Simulation summary

When an F atom (in ClF, which has no bond to the surface; bonded to Cl) of reacted ClF3 (split into ClF (with no bond to the surface) and 2 × F (on Si)) on 4H-SiC(0001):H (one H on every first-layer Si) (surface concentration Γ = 1.02 nm⁻²) is calculated with r²SCAN on r²SCAN+rVV10 geometries (remark: other products may be lower), the atoms-in-molecules (AIM) charge on F in the ground state is -0.43 e.
We ran r²SCAN with semicore states on a Ga atom (bonded to 4 O at 1.81 to 1.89 Å) in amorphous-phase Ga2O3 (quenched structure 6, no defects) (remark: such values missed their lab check; a learned potential made the glass) and found that its ⁷¹Ga quadrupolar coupling constant C_Q is -20.3 MHz.